Within optB88-vdW, BaH$_{2}$GeO$_{4}$ (space group I$\bar{4}$2d, tetragonal) (under an applied pressure of 6 GPa) is found to have a calculated smallest direct gap of 4.504 eV.
TiSnPt2S8 (space group C2/m) (+1.2% biaxial strain in the (001) plane) was studied in GFN1-xTB (tight binding) (remark: doubtful: it relaxed to a cell whose proportions differ from the given one's by over 8%), where its calculated smallest direct gap equals 0.531 eV.